Crystal	Symmetry	Method	Result
Ru₅Y₂SiB₂	P4/mbm	r2SCAN	wavelength of the reflectance dip 540 nm; reflectance at the dip minimum 40 %
RhKRbF₆	P3m1	r2SCAN	mean Rh spin moment together with the spin it induces in its surroundings 1 μ_B
Ru₃MnV₂	P4/mmm	r2SCAN	shear elastic modulus 111 GPa; elastic modulus (E) 286 GPa; transverse contraction ratio 0.29; ρ 9.35 g cm⁻³; modulus of hydrostatic compression 221 GPa; universal anisotropy 0.09
Ga₂Zr₂Sc	P4/mbm	r2SCAN	3d orbital population per Sc atom (occupied states) 1.7; band center ε_3d − E_F of occupied Sc states -1.20 eV; 4d orbital population per Zr atom (occupied states) 3.1; band center ε_4d − E_F of occupied Zr states -1.46 eV; 4s orbital population per Ga atom (occupied states) 1.1; band center ε_4s − E_F of occupied Ga states -6.57 eV